{"formula": "Hf2Ta2O9", "sg": "Ima2", "xc": "r2SCAN", "self-trapped hole (STH) binding energy [eV]": 0.36, "depth of the hole polaron level [eV]": 1.21}